First-principles data

Mo2CrN3 (R-3c) by MACE-MPA-0 (machine-learned potential) → elastic Debye temperature 705.3 K
AlFe2Si (Fm-3m) by GGA-PBEsol (remark: doubtful) → elastic Debye temperature 688.3 K